Simulation summary

HSE06 predicts that a neutral O vacancy (V_O) in tetragonal NbO(AsO4) [P4/n] has a vacancy-induced change in total magnetic moment of 0.00 Bohr magnetons.

r²SCAN+rVV10 gives a neutral Se vacancy in Sr4AcAsSe4 [P21/m] a vacancy-induced change in total magnetic moment of 0.00 Bohr magnetons.

r2SCAN gives a neutral Cd vacancy in MgCdS2 [P-4m2] a vacancy-induced change in total magnetic moment of 0.00 Bohr magnetons.

r2SCAN predicts that a neutral N vacancy (V_N) in tetragonal NaSr14B5N15 [P4/m] has a vacancy-induced change in total magnetic moment of -0.93 Bohr magnetons.

r²SCAN+U gives a neutral O vacancy in Li6BaHf2Ti6O20 [R-3] a vacancy-induced change in total magnetic moment of 2 Bohr magnetons.

r²SCAN+rVV10 predicts that a neutral S vacancy (V_S) in tetragonal Sr4SmAsS4 [I4/m] (remark: 4f moments left out) has a vacancy-induced change in total magnetic moment of 0.00 Bohr magnetons.

r2SCAN gives a neutral As vacancy in Ba2Mg2Zn2B3As4N3 [P321] a vacancy-induced change in total magnetic moment of 0.00 Bohr magnetons.

r2SCAN gives a neutral Cd vacancy (V_Cd) in cubic Ti6PtCd [Pm-3] a vacancy-induced change in total magnetic moment of 1.74 Bohr magnetons.

r²SCAN+rVV10 gives a neutral Se vacancy (V_Se) in tetragonal Ba2HgSe2 [P4/nmm] a vacancy-induced change in total magnetic moment of 0.00 Bohr magnetons.

r²SCAN+rVV10 predicts that a neutral Te vacancy (V_Te) in monoclinic AgGe3Te4 [Pm] has a vacancy-induced change in total magnetic moment of 0.00 Bohr magnetons.

r²SCAN+U gives a neutral O vacancy (V_O) in sarcopside-type Ni3(PO4)2 a vacancy-induced change in total magnetic moment of 0.00 Bohr magnetons.

r2SCAN gives a neutral Zn vacancy in Zn19S18 [P3m1] a vacancy-induced change in total magnetic moment of 0.00 Bohr magnetons.

r2SCAN predicts that a neutral O vacancy (V_O) in orthorhombic Ag2GeO3 [P2_12_12_1] has a vacancy-induced change in total magnetic moment of 0.00 Bohr magnetons.

r²SCAN+U predicts that a neutral O vacancy (V_O) in MnAl2O4 spinel has a vacancy-induced change in total magnetic moment of 0.00 Bohr magnetons.

r2SCAN gives a neutral O vacancy (V_O) in rhombohedral RuBO3 [R-3c] a vacancy-induced change in total magnetic moment of 0.00 Bohr magnetons.

r2SCAN gives a neutral K vacancy in KAgSe [P63/mmc] a vacancy-induced change in total magnetic moment of 0.00 Bohr magnetons.